Within HSE06+D3, monoclinic AuS₂Sb (space group P2₁/c) is found to have a mean lattice thermal conductivity with one isotope of each element at 300 K by the Boltzmann equation in HSE06 of 1.89 W/(m K). Within HSE06, hexagonal Na₂NbO₄Ta (space group P6̄m2) (temperature: 300) is found to have a mean lattice thermal conductivity with one isotope of each element at 300 K by the Boltzmann equation in HSE06 of 31.66 W/(m K), a share of the heat-carrying phonons' scattering that is by four-phonon collisions at 300 K by the Boltzmann equation in HSE06 of 7.6 % and a free path beyond which half of the heat is carried at 300 K by the Boltzmann equation in HSE06 of 50.9 nm. Within HSE06, monoclinic Cu₂O₁₁Ta₄ (space group C2/c) (temperature: 300) is found to have a mean lattice thermal conductivity with one isotope of each element at 300 K by the Boltzmann equation in HSE06 of 2.64 W/(m K), a share of the heat-carrying phonons' scattering that is by four-phonon collisions at 300 K by the Boltzmann equation in HSE06 of 14.0 % and a free path beyond which half of the heat is carried at 300 K by the Boltzmann equation in HSE06 of 8.1 nm.